| Compound | Symmetry | System | Theory | Remark | Change in work of separation per V solute atom vs. the undoped crystal, without surface relaxation [eV] | Ideal cleavage strength (rigid separation) [GPa] | Relative shift of the maximum traction from the pure-crystal value [%] |
|---|---|---|---|---|---|---|---|
| MoSi2 | I4/mmm | cleavage through a sheet of V on Mo sites in the (001) plane, C11b structure, 2.44 V per nm² or 1 per 4 primitive cells of the plane, neutral cell, cut between atomic planes 1.33 Å apart, with Si outermost on both sides | r²SCAN | not checked against measurements | -0.15 | 34.5 | -2.4 |